Within PET-OMAD-S (machine-learned potential), SrRuSi<sub>3</sub> (I4mm) (remark: without LO-TO splitting) is found to have a maximum zone-center phonon frequency (no LO-TO splitting) of 351 cm⁻¹.
KPO<sub>2</sub>F<sub>2</sub> (Pnma) was studied in hybrid DFT (HSE06), where its enthalpy of formation equals -2.62 eV atom⁻¹.